DFT results

## Sr2PdAgN (P4/mmm)
PBEsol results
elastic constant C33: 195.2 GPa
elastic constant C44: 26.15 GPa
Drude plasma energy (in the basal plane): 2.544 eV
Drude plasma energy (along c): 4.242 eV
resistivity times mean free path, ρλ (mean over directions): 24.77 10⁻¹⁶ Ω m²
resistivity times mean free path, ρλ (in the basal plane): 40.82 10⁻¹⁶ Ω m²

## Mg2Lu3In (P-3m1)
PBEsol results
elastic constant C33: 133.2 GPa
elastic constant C44: 27.18 GPa
highest zone-centre vibration of the computed cell: 230.7 cm⁻¹
Poisson's ratio (Hill average): 0.270
longitudinal speed of sound in a polycrystal: 3.482 km/s
transverse speed of sound in a polycrystal: 1.955 km/s